{"formula": "Cs₂LiVI₆", "sg": "#164", "xc": "r2SCAN", "DOS near E_F (about ±0.2 eV) [states/eV per atom]": 0.546, "DOS spin polarization near E_F [%]": 99.95, "maximum local spin moment [Bohr magnetons]": 2.053}
{"formula": "Li₁₂As₂BiP", "sg": "#44", "case": "-3.6% strain along [010], no Poisson relaxation", "xc": "r2SCAN", "strain energy [meV per atom]": 7.601, "uniaxial normal stress (compression negative) [GPa]": -3.753}